DFT results

Task: estimate the DD-PBE0 on HSE06 geometries result for Zr on La's site next to interstitial O in hexagonal La2O3 [P-3m1] (charge 0, spin 1/2, about Cs symmetry) (remark: this charge is never the stable one).
Answer: combined contribution of all lanthanum atoms to the net spin magnetisation -0.01 electrons, combined contribution of all oxygen atoms to the net spin magnetisation 1.00 electrons and combined contribution of all zirconium atoms to the net spin magnetisation 0.00 electrons